| crystal | case | functional | remark | quadrupole coupling C_Q of ¹⁷O [MHz] |
|---|---|---|---|---|
| amorphous In-Zn mixed oxide with a molar In-to-Zn ratio of 1:1 | O atom (bonded to 2 In and 2 Zn; to 4 Zn without the defect; 1.55 Å from the defect) at an O vacancy with one H 4.2 Å away (charge +1; as H on metal; the missing O was bonded to 3 In and 1 Zn; the metals nearest to the vacant site are In at 2.0 Å, In at 2.3 Å, In at 2.5 Å, Zn at 2.6 Å and Zn at 2.6 Å) | HSE06 on r²SCAN geometries | such values missed their lab check; a learned potential made the glass | -2.02 |
| amorphous indium gallium zinc oxide with an atomic ratio of In:Ga:Zn = 1:2:1 | O atom (bonded to 3 Ga at 1.86 to 1.92 Å), sample 8, generated by quenching, no defect introduced | HSE06 on r²SCAN geometries | such values missed their lab check; a learned potential made the glass | 4.71 |